Simulation summary

| crystal | system | theory | remark | result |
|---|---|---|---|---|
| clean (111) surface of platinum | one impact of a neutral 14.3 eV Xe atom, incident at 45° from the normal, on a line that passes 1.40 Å from Pt at the top and 1.12 Å from Pt at the top, slab at 0 K, depths below the host's highest atom, negative above it | r²SCAN molecular dynamics | one trajectory, not a mean | instantaneous penetration depth of the projectile at 89.9 fs -1.62 Å; instantaneous penetration depth of the projectile at 93.6 fs -1.57 Å; instantaneous penetration depth of the projectile at 130.5 fs -1.72 Å; instantaneous penetration depth of the projectile at 171.8 fs -2.55 Å; instantaneous penetration depth of the projectile at 232.2 fs -3.90 Å; instantaneous penetration depth of the projectile at 272.6 fs -4.80 Å |
| bare W(100) | one impact of a neutral 15 eV He atom, incident along the normal, on a line that passes 1.65 Å from W at the top and 1.80 Å from W at the top, slab at 0 K, depths below the host's highest atom, negative above it | r²SCAN molecular dynamics | one trajectory, not a mean | instantaneous penetration depth of the projectile at 0.5 fs -3.07 Å; instantaneous penetration depth of the projectile at 2.9 fs -2.42 Å; instantaneous penetration depth of the projectile at 5.4 fs -1.77 Å; instantaneous penetration depth of the projectile at 7.9 fs -1.12 Å; instantaneous penetration depth of the projectile at 10.5 fs -0.48 Å; instantaneous penetration depth of the projectile at 13.5 fs 0.16 Å |